Computed values

Within r²SCAN, Hg4Zr8N7 [P-3m1] is found to have a cell volume per atom of 14.8 Å3/atom.